First-principles data

When the (1 0 0) mullite-type Bi2Ga4O9 surface (top layer Bi, then GaO) is calculated with r²SCAN, the surface energy is 0.98 J/m2.

When a sulfur vacancy in 1T-HfS2 [P-3m1] (growth conditions giving the lowest defect formation energy) is calculated with r²SCAN+rVV10 with HSE06 band edges (remark: further charges may be stable), the formation energy with Fermi level at valence band top (charge +2) is -0.93 eV, the formation energy with Fermi level at valence band top (charge +1) is 0.83 eV and the formation energy with Fermi level at valence band top (charge 0) is 2.67 eV.

We ran r²SCAN+rVV10 on the (0 0 1) MgHg2CdTe4 surface [I-42m] (top layer a half layer of Hg, then 2 Te) and found that its surface energy is 0.24 J/m2.

We ran HSE06 on the (0 1 0) RuAsTe surface [P2_1/c] (top layer As, then Te, from the bulk band edges) and found that its electron affinity is 3.95 eV.

We ran PBE0 on a complex of a magnesium-for-hafnium substitution and a titanium-for-hafnium substitution in baddeleyite-type HfO2 (remark: Mg_Hf–Ti_Hf(-4) may not be converged) and found that its transition level above valence band (-3/-4) is 6.04 eV.

When the (111) surface of PrTi2Al20 [Fd-3m] (ending in 3 Al over 3 Al and 6 Al) is calculated with r²SCAN, the work function is 4.54 eV.

We ran HSE06 on LuH2Br [R-3m] and found that its calculated layer band gap is 2.40 eV.

We ran HSE06 on the (3 0 -1) CuMg9O10 surface [C2/m] (top layer CuMg9O10, then CuMg9O10, from the bulk band edges) and found that its electron affinity is 1.99 eV.